{"compound": "amorphous InGaZnO4 (cooled at 270 K/ps)", "system": "Ga atom (bonded to 4 O at 1.81 to 1.89 Å), defect-free, quenched sample 7", "method": "r2SCAN with semicore states", "remark": "such values missed their lab check; a learned potential made the glass", "⁷¹Ga quadrupole coupling C_Q (eQV_zz/h) [MHz]": 17.6}